Calculated properties

DD-RSH-CAM run on paraguanajuatite (Bi₂Se₃), interstitial As atom (remark: a lower state may be missing; a further charge may be stable; a charge may not be stable; this method missed its lab check) finished: q_max (stable charge states) = 3 e, lowest thermodynamically stable charge state = -1 e
DD-RSH-CAM run on HfZrO4 (Cmmm), Pd on Hf's site (remark: a further charge may be stable) finished: q_max (stable charge states) = 0.00 e, lowest thermodynamically stable charge state = -4 e
r2SCAN with HSE06 band edges run on InAlP2 (P-4m2), Rh on Al's site (remark: a charge may not be stable) finished: q_max (stable charge states) = 2 e
r2SCAN with HSE06 band edges run on ordered Ga₀.₇₅Al₀.₂₅P (P-43m, No. 215), Ta at the Al position, ordered alloy finished: q_max (stable charge states) = 2 e
r2SCAN with HSE06 band edges run on cubic BAs (F-43m, No. 216), Sr at the B position (remark: this method missed its lab check) finished: q_max (stable charge states) = 1 e, lowest thermodynamically stable charge state = -1 e
r2SCAN+rVV10 with HSE06 band edges run on monoclinic As₂Te₃, interstitial Pd atom (remark: a lower state may be missing; a further charge may be stable; a charge may not be stable; this method missed its lab check) finished: q_max (stable charge states) = 2 e, lowest thermodynamically stable charge state = 0.00 e
DD-RSH-CAM run on ordered Mg₀.₅Zn₀.₅Se (P-4m2, No. 115), Ir at the Mg position, ordered alloy (remark: a charge may not be stable) finished: q_max (stable charge states) = 3 e
DD-RSH-CAM run on ordered Ga₀.₅Al₀.₅Sb (P-4m2, No. 115), C at the Al position, ordered alloy (remark: this method missed its lab check) finished: q_max (stable charge states) = 1 e, lowest thermodynamically stable charge state = -1 e
DD-RSH-CAM run on ordered inverse spinel Zn₂SnO₄ (P4₁22, No. 91), Pd at the Sn position (remark: the carriers may be the host's own; a charge may not be stable) finished: q_max (stable charge states) = 2 e
DD-RSH-CAM run on anatase TiO₂, Ce at the Ti position (remark: the carriers may be the host's own; a charge may not be stable; a further charge may be stable; not checked against measurements) finished: q_max (stable charge states) = 3 e
r2SCAN with HSE06 band edges run on ordered ZnSe₀.₂₅S₀.₇₅ (P-43m, No. 215), interstitial P atom, ordered alloy (remark: a lower state may be missing) finished: q_max (stable charge states) = 3 e, lowest thermodynamically stable charge state = -1 e
r2SCAN+rVV10 with HSE06 band edges run on 1T-HfS₂, interstitial Pd atom (remark: a lower state may be missing; a further charge may be stable) finished: q_max (stable charge states) = 2 e, lowest thermodynamically stable charge state = 0.00 e
DD-RSH-CAM run on ordered AlSb₀.₇₅As₀.₂₅ (P-43m, No. 215), I at the Sb position, ordered alloy (remark: a further charge may be stable) finished: q_max (stable charge states) = 2 e, lowest thermodynamically stable charge state = 0.00 e
DD-RSH-CAM run on sphalerite ZnSe, Sr at the Zn position finished: q_max (stable charge states) = 1 e, lowest thermodynamically stable charge state = 0.00 e
DD-RSH-CAM run on InAl3As4 (P-43m), Re on In's site, an ordered alloy (remark: a charge may not be stable) finished: q_max (stable charge states) = 2 e
r2SCAN+rVV10 with HSE06 band edges run on α-GeSe, Sc at the Ge position (remark: this method missed its lab check) finished: q_max (stable charge states) = 1 e, lowest thermodynamically stable charge state = -1 e